Calculated properties

K4Ru(NO2)6 (R-3, No. 148), valence-band holes | r2SCAN + SOC (remark: The holes are so heavy that they may hop rather than move in bands, which the calculation assumes) | Seebeck coefficient at 900 K (doping 1e+18 per cm³) 881 μV/K | Seebeck coefficient at 900 K (doping 1e+19 per cm³) 683 μV/K | Seebeck coefficient at 900 K (doping 1e+20 per cm³) 485 μV/K | Seebeck coefficient at 900 K (doping 1e+21 per cm³) 297 μV/K
PrAsS (Pnma), holes | r2SCAN + SOC (remark: The undoped crystal's own electrons and holes change the coefficient by 10 μV/K or more up to 10¹⁸ per cm³ at 300 K, up to 10¹⁹ at 600 K and up to 10²⁰ at 900 K, and the second set's often at heavier doping and lower temperature too. Those values, of which some even have their sign reversed, hang on the gap, and on giving electrons and holes the same relaxation time. r2SCAN usually makes a gap too narrow. In the DFT code and without spin-orbit coupling, HSE06 gives these bands a gap of 0.05 eV) | Seebeck coefficient at 900 K (doping 1e+18 per cm³) -62 μV/K | Seebeck coefficient at 900 K (doping 1e+19 per cm³) -31 μV/K | Seebeck coefficient at 900 K (doping 1e+20 per cm³) 90 μV/K | Seebeck coefficient at 900 K (doping 1e+21 per cm³) 73 μV/K
C2H6BiN9OS (P-1, No. 2), conduction electrons | HSE06 + SOC | Seebeck coefficient at 900 K (doping 1e+18 per cm³) -737 μV/K | Seebeck coefficient at 900 K (doping 1e+19 per cm³) -538 μV/K | Seebeck coefficient at 900 K (doping 1e+20 per cm³) -339 μV/K | Seebeck coefficient at 900 K (doping 1e+21 per cm³) -132 μV/K
TiS2 (R-3m), electrons | HSE06 + SOC | Seebeck coefficient at 900 K (doping 1e+18 per cm³) 86 μV/K | Seebeck coefficient at 900 K (doping 1e+19 per cm³) -305 μV/K | Seebeck coefficient at 900 K (doping 1e+20 per cm³) -349 μV/K | Seebeck coefficient at 900 K (doping 1e+21 per cm³) -170 μV/K